PdCd7P16 [P1, no. 1]
functional: r²SCANh
enthalpy of formation: -0.18 eV/atom